Formula  Case  Method  Remark  Static isotropic electronic polarizability α$_{iso}$ [Å³]
gaseous Mn(SiH3)(CO)5  name: pentacarbonyl(silyl)manganese  ωB97M-V without VV10//ωB97X-D3(BJ)  not checked against measurements  19.4
gaseous Mg(iPr)2  name: diisopropylmagnesium  ωB97M-V without VV10//ωB97X-D3(BJ)  not checked against measurements  16.2
gaseous SeH(NiPr2)  name: (diisopropylamido)hydridoselenium  ωB97M-V without VV10//ωB97X-D3(BJ)  not checked against measurements  16.5
gaseous Pt(CO)3(NMe3)  name: tricarbonyl(trimethylamine)platinum  ωB97M-V without VV10//ωB97X-D3(BJ)  not checked against measurements  19.6